DFT results

r2SCAN+D4 run on monoclinic ordered Ag₂Te₀.₅Se₀.₅ in P2₁, #4 (remark: doubtful: it includes the strain energy of another functional's geometry) finished: ΔH_mix relative to Ag₂Te (P212121) and Ag₂Se (P212121) = 4.844 meV/atom